formula  theory  result
orthorhombic perovskite cesium strontium chloride  r2SCAN+rVV10  volume 34.7 A^3/atom
olivine lithium magnesium orthophosphate  DFT-r2SCAN  mass per unit volume 3.01 g/cm³; decomposition energy (negative if stable) -19 meV per atom; cohesive energy 5.35 eV/atom